crystal	space group	theory	result
Ba2Ag3Ga4Al	No. 115	r2SCAN meta-GGA	plasma energy 4.40 eV; rms Fermi velocity ⟨v_F²⟩^(1/2) 5.96 ×10⁵ m/s; bulk resistivity × electron mean free path 15.9 ×10⁻¹⁶ Ω m²; minimum unscreened plasma frequency 3.17 eV; largest principal value of ω_p 4.89 eV; ρλ product along the best axis 12.4 ×10⁻¹⁶ Ω m²
Mg2In2S5	No. 164	r²SCAN+rVV10 shifted to the HSE06 gap	calculated absorption onset relative to the band gap 0.33 eV; direct optical absorption onset E_onset at 10 μm⁻¹ 3.71 eV; direct absorption coefficient at 589 nm 0.00 per μm; ideal solar cell efficiency η (thickness L = 0.5 μm, direct absorption) 13.4 %
Ce2In	P63/mmc	r2SCAN meta-GGA	orbital-resolved DOS at E_F for Ce 5d (eV⁻¹ per Ce atom) 0.35; orbital-resolved DOS at E_F for Ce 4f (eV⁻¹ per Ce atom) 0.60; orbital-resolved DOS at E_F for In 5s (eV⁻¹ per In atom) 0.010; orbital-resolved DOS at E_F for In 5p (eV⁻¹ per In atom) 0.23
Eu2Au6Al3	No. 167	r2SCAN meta-GGA	stiffness coefficient c11 140 GPa; stiffness coefficient c12 74.0 GPa; stiffness coefficient c13 80.3 GPa; stiffness coefficient c33 134 GPa; stiffness coefficient c44 33.0 GPa; stiffness coefficient c14 -9.4 GPa
KLiCeBr5	No. 15	HSE06 hybrid DFT	calculated direct gap E_g^dir 4.81 eV
PtCu2Zn	No. 59	r2SCAN meta-GGA	plasma energy 6.36 eV; rms Fermi velocity ⟨v_F²⟩^(1/2) 8.01 ×10⁵ m/s; bulk resistivity × electron mean free path 10.1 ×10⁻¹⁶ Ω m²; minimum unscreened plasma frequency 6.15 eV; largest principal value of ω_p 6.57 eV; ρλ product along the best axis 9.71 ×10⁻¹⁶ Ω m²
MnCoB3	No. 63	r2SCAN meta-GGA	Bader volume averaged over Mn sites 8.1 Å^3; Bader volume averaged over Co sites 9.0 Å^3; Bader volume averaged over B sites 7.1 Å^3
NpBr4Cl2	No. 2	r²SCAN+rVV10	abs(m_spin) on Np (SOC) 1.35 μ_B
PrGdCu2O2S2	P4mm	r2SCAN meta-GGA	effective mass of conduction electrons within the a–b plane 0.36 m_0; electron effective mass along c 0.62 m_0
C10H24BrN2NaO5	No. 5	r²SCAN+rVV10	1s-projected electron count per H site in the occupied bands 0.6; occupied H 1s band centre relative to the VBM -5.27 eV; 4p-projected electron count per Br site in the occupied bands 5.7; occupied Br 4p band centre relative to the VBM -0.10 eV
Zr2Ni7	No. 12	r2SCAN meta-GGA	stiffness coefficient c44 78.9 GPa; stiffness coefficient c55 61.8 GPa; stiffness coefficient c66 83.5 GPa; stiffness coefficient c15 -16.1 GPa; stiffness coefficient c25 26.3 GPa; stiffness coefficient c35 -3.5 GPa
C2H4BrN3	No. 14	r²SCAN+rVV10	shear elastic modulus 7.2 GPa; modulus of elasticity 18.9 GPa; ν 0.31; ρ 2.15 g/cm3; incompressibility K 14.6 GPa; universal anisotropy index A^U 3.2